DFT results

crystal & symmetry & functional & r2SCAN-calculated K$_{Reuss}$ at room temperature [GPa] \\
\hline
ScTi2N3 & P-3m1 & r2SCAN, Reuss's bound at 300 K & 255.6 \\
AuBe5-type HfNi$_5$ & - & r2SCAN, Reuss's bound at 300 K & 194.7 \\